Calculated properties

Crystal; Symmetry; Case; Functional; Volume [A^3/atom]
Ge3Si; P3m1; +2% biaxial strain in the (0001) plane; PET-OMat-S (machine-learned potential); 24
MoLuO4F; P-1; -; hybrid DFT (HSE06); 16
PbMg2SiP4; I-4; -; MACE-MPA-0 (machine-learned potential); 24
In5GaAs2Bi4; C2; -; r2SCAN+D3(BJ)-ATM+SOC; 33